At the PBEsol level, rhombohedral Sc4AgNi2Hg (R-3m) (remark: without LO-TO splitting) shows a top zone-centre optical mode of 235 cm-1.
At the vdW-DF-cx level, tetragonal LaCrO4 (I41/a) (ferromagnetic) shows a density of electronic states g(E) within roughly 0.4 eV on either side of the Fermi level of 0.390 states/eV per atom, a spin polarization near E_F of 95.44 % and a largest single-site spin moment (m_max) of 0.880 μB.
According to r2SCAN, Ga2BiSbO8 (Immm) has a ΔE_f of -1.6 eV atom⁻¹.
According to PBEsol, Na3CrH6 (C2/m) has an onset of the high-absorption region (α ≥ 10/μm) of 3.315 eV, a reflectance at 589 nm of 12.51 %, an optical constant n at 589 nm of 2.095, an extinction coefficient κ (λ = 589 nm) of 0.000, an optical constant n at 193 nm of 1.695 and an extinction coefficient κ (λ = 193 nm) of 1.399.